Task: estimate the transition-state theory on r²SCAN+rVV10 result for the Ta adatom on single-layer 1T-HfS<sub>2</sub> (remark: this method missed its lab check on barriers).
Answer: rate per path of hopping in the easiest direction (25 °C) 1e-06 s⁻¹, rate per path of hopping in the easiest direction (100 °C) 0.0055 s⁻¹, rate per path of hopping in the easiest direction (250 °C) 100 s⁻¹ and rate per path of hopping in the easiest direction (400 °C) 23000 s⁻¹

Task: estimate the transition-state theory on RPBE with PBEsol's prefactor result for a single Au adatom on Ru(10-10) (remark: the same calculation in r2SCAN+rVV10 missed its lab check on barriers; the program warned about an electronic state; the slab's magnetism may be an artefact).
Answer: rate per path of hopping in the easiest direction (25 °C) 2.5e+09 s⁻¹, rate per path of hopping in the easiest direction (100 °C) 1.1e+10 s⁻¹, rate per path of hopping in the easiest direction (250 °C) 5.4e+10 s⁻¹ and rate per path of hopping in the easiest direction (400 °C) 1.4e+11 s⁻¹

Q: What does transition-state theory on PBEsol give for an isolated Sn adatom on H-terminated Si(100)-(2×1) (one H per dimer atom) (remark: the same calculation in r2SCAN+rVV10 missed its lab check on barriers; a lower route may have been missed; the prefactor is assumed, and may be tenfold off)?
A: The rate per path of hopping in the easiest direction (25 °C) is 6.8e-09 s⁻¹, the rate per path of hopping in the easiest direction (100 °C) is 0.00014 s⁻¹, the rate per path of hopping in the easiest direction (250 °C) is 12 s⁻¹ and the rate per path of hopping in the easiest direction (400 °C) is 7300 s⁻¹.

Task: estimate the transition-state theory on PBEsol result for a single Ge adatom on Pd(100) (remark: the same calculation in r2SCAN+rVV10 missed its lab check on barriers).
Answer: rate per path of hopping in the easiest direction (25 °C) 1.7e-08 s⁻¹, rate per path of hopping in the easiest direction (100 °C) 0.00022 s⁻¹, rate per path of hopping in the easiest direction (250 °C) 11 s⁻¹ and rate per path of hopping in the easiest direction (400 °C) 4200 s⁻¹

Task: estimate the transition-state theory on r²SCAN+rVV10 with PBEsol's prefactor result for the Cu monomer on a monolayer of Ru strained pseudomorphically to W(110) (remark: not checked against measurements; the search for paths was incomplete; a lower route may have been missed; the slab's magnetism may be an artefact; the clean slab's structure differs between functionals; the added element's arrangement is assumed).
Answer: rate per path of hopping in the easiest direction (25 °C) 4.4 s⁻¹, rate per path of hopping in the easiest direction (100 °C) 1100 s⁻¹, rate per path of hopping in the easiest direction (250 °C) 620000 s⁻¹ and rate per path of hopping in the easiest direction (400 °C) 2e+07 s⁻¹

Task: estimate the transition-state theory on RPBE with r²SCAN+rVV10's prefactor result for a single In adatom on Nb(110) (remark: the same calculation in r2SCAN+rVV10 missed its lab check on barriers).
Answer: rate per path of hopping in the easiest direction (25 °C) 5.6e+10 s⁻¹

Task: estimate the transition-state theory on r²SCAN+rVV10 with PBEsol's prefactor result for a single Co adatom on Ta(110) with 0.25 ML Mn substituted into the top layer (remark: not checked against measurements; the adatom is partly embedded, or the surface buckles under it; functionals disagree on its spin; the clean slab's structure differs between functionals; the added element's arrangement is assumed).
Answer: rate per path of hopping in the easiest direction (25 °C) 0.034 s⁻¹, rate per path of hopping in the easiest direction (100 °C) 24 s⁻¹, rate per path of hopping in the easiest direction (250 °C) 44000 s⁻¹ and rate per path of hopping in the easiest direction (400 °C) 2.8e+06 s⁻¹

Task: estimate the transition-state theory on r²SCAN+rVV10 result for the rhenium adatom on graphene (remark: this method missed its lab check on barriers; functionals disagree on its spin; the prefactor is assumed, and may be tenfold off; only a scale, as the barrier is under 3 kT).
Answer: rate per path of hopping in the easiest direction (25 °C) 6.2e+12 s⁻¹, rate per path of hopping in the easiest direction (100 °C) 7.8e+12 s⁻¹, rate per path of hopping in the easiest direction (250 °C) 1.1e+13 s⁻¹ and rate per path of hopping in the easiest direction (400 °C) 1.4e+13 s⁻¹

Task: estimate the transition-state theory on RPBE with r²SCAN+rVV10's prefactor result for Mn/Cu(110) (single adatom, 3% biaxial compression) (remark: not checked against measurements; only a scale, as the barrier is under 3 kT).
Answer: rate per path of hopping in the easiest direction (400 °C) 1.7e+11 s⁻¹

Task: estimate the transition-state theory on r²SCAN+rVV10 result for a single Cl adatom on bare rutile TiO2(110) (remark: this method missed its lab check on barriers; the search for paths was incomplete; may depend on the cell and k-mesh; depends on the slab's thickness).
Answer: rate per path of hopping in the easiest direction (25 °C) 3.3e+09 s⁻¹, rate per path of hopping in the easiest direction (100 °C) 1.4e+10 s⁻¹, rate per path of hopping in the easiest direction (250 °C) 7e+10 s⁻¹ and rate per path of hopping in the easiest direction (400 °C) 1.7e+11 s⁻¹

Q: What does transition-state theory on r²SCAN+rVV10 give for a Cr adatom on Pt(111) (remark: this method missed its lab check on barriers)?
A: The rate per path of hopping in the easiest direction (25 °C) is 8.2e+09 s⁻¹, the rate per path of hopping in the easiest direction (100 °C) is 2.6e+10 s⁻¹ and the rate per path of hopping in the easiest direction (250 °C) is 9.7e+10 s⁻¹.

Task: estimate the transition-state theory on rev-vdW-DF2 with r²SCAN+rVV10's prefactor result for an isolated Ag adatom on the clean, W-terminated WC(0001) surface (remark: the same calculation in r2SCAN+rVV10 missed its lab check on barriers).
Answer: rate per path of hopping in the easiest direction (25 °C) 5.3e+09 s⁻¹, rate per path of hopping in the easiest direction (100 °C) 1.6e+10 s⁻¹ and rate per path of hopping in the easiest direction (250 °C) 6e+10 s⁻¹